crystal, space group, case, functional, work function [eV], measured
(001) In4Ag2La3 surface, "C2/m, No. 12", "top layer In, then La", DFT (r2SCAN), 3.49, -
(100) Ni2CoSc8 surface, "C2/m, No. 12", "top layer Sc, then Sc and Co", DFT (r2SCAN), 2.65, -
(20-1) Mo3W8Ta surface, "C2/m, No. 12", "top layer W, then W, W, W, Mo and W", DFT (r2SCAN), 4.15, -
(001) Bi2EuS4 surface, "Pnma, No. 62", "top layer S, then S and Eu", DFT (r2SCAN), 4.26, -
(10-11) Al3NiNb2 surface, "P6_3/mmc, No. 194", "top layer half a plane of Nb, then NbAl", DFT (r2SCAN), 4.14, -
(100) In4IrSc5 surface, "P4/mmm, No. 123", "top layer Ir (out of IrIn4), then 3 Sc (out of 5 Sc) and IrIn4", DFT (r2SCAN), 3.74, -
(111) B2 ZnAu surface, "Pm-3m, No. 221", "top layer Zn, then Au", DFT (r2SCAN), 4.36, -
YTi2Al4, I4/mmm, "(101) surface, ending in 2 Al over Ti", DFT (r2SCAN), 4.48, -
(100) Cu4MgY5 surface, "P4/mmm, No. 123", "top layer MgCu3 (out of MgCu4), then 5 Y", DFT (r2SCAN), 3.99, -
Ba4InO, Cmcm, "(010) surface, ending in 2 Ba over In", r2SCAN+rVV10, 2.30, -
Ga4Al5, Cmmm, "(100) surface, ending in Ga2Al over 3 Al", DFT (r2SCAN), 4.25, -
Cu3N, Pm-3m, "(110) surface, ending in 2 Cu over CuN", DFT (r2SCAN), 4.45, Cu3N (Pm-3m): work function = 5.06 eV
Sc3ZrN4, Cmmm, "(110) surface, ending in half a plane of Sc over 2 N", DFT (r2SCAN), 3.38, -
(0001) InMg2Sc3 surface, "P-3m1, No. 164", "top layer Sc, then In", DFT (r2SCAN), 2.73, -
(001) GaPd5As surface, "P4/mmm, No. 123", "top layer 2 Pd, then PdGa", DFT (r2SCAN), 4.87, -
Nb4Co4Si7, I4/mmm, "(100) surface, ending in 2 Si over Si", DFT (r2SCAN), 4.82, -